Computed values

Co2PdTa4S12 (#12) was studied in r²SCAN+rVV10, where its principal EFG component Vzz at the Co site equals -6.86 ×10²¹ V/m², its electric field gradient asymmetry η at the cobalt nucleus equals 0.15, its absolute value of the nuclear quadrupole coupling constant of cobalt equals 69.6 MHz and its position of the highest-frequency peak in the cobalt NQR spectrum equals 14.9 MHz.
Within r²SCAN+U, BaMn(CO3)2 (#148) is found to have an absolute value of the nuclear quadrupole coupling constant of manganese of 1.43 MHz, a position of the highest-frequency peak in the manganese NQR spectrum of 0.430 MHz, a principal EFG component Vzz at the C site of 2.94 ×10²¹ V/m², an electric field gradient asymmetry η at the carbon nucleus of 0.00, a principal EFG component Vzz at the O site of -12.3 ×10²¹ V/m² and an electric field gradient asymmetry η at the oxygen nucleus of 0.99.
MgRh2Ge2 (#139) was studied in DFT-r2SCAN, where its imaginary part of the interband dielectric function at 0.5 eV equals 27, its imaginary part of the interband dielectric function at 0.75 eV equals 32, its imaginary part of the interband dielectric function at 1 eV equals 21, its imaginary part of the interband dielectric function at 1.25 eV equals 13, its imaginary part of the interband dielectric function at 1.5 eV equals 16 and its imaginary part of the interband dielectric function at 2 eV equals 23.
Within r²SCAN+rVV10, RbMgUTe3 (#11) is found to have a me* along b of 0.20 mₑ, an electron effective mass along a direction 2° from [100] of 0.65 mₑ and an electron effective mass along a direction 2° from the reciprocal axis c* of 5.1 mₑ.
Within DFT-r2SCAN, Li2InSn (Pmmn) is found to have an electric field gradient asymmetry η at the tin nucleus of 0.79.
In5Sn6 (C2/m) was studied in DFT-r2SCAN, where its atomic volume equals 27.9 A^3/atom.
Within DFT-r2SCAN, TiMo4Cr (#12) is found to have an elastic constant C46 of -16.8 GPa.
Within r²SCAN+rVV10, Ba2PtAuN (#123) (remark: metallic, and in good metals electrons carry most of the heat) is found to have a bulk/shear modulus ratio of 2.23, a longitudinal sound velocity of 3.49 km s⁻¹, a shear sound velocity of 1.85 km s⁻¹, an average sound speed v_avg of 2.07 km s⁻¹, a Debye characteristic temperature of 211 K and a minimum phonon thermal conductivity of 0.47 W/m·K.